First-principles data

- beta-Mn-type Mo3Al2C, substitutional Hg on the Al site, 1 in 8: r2SCAN+SOC substitution energy 0.93 eV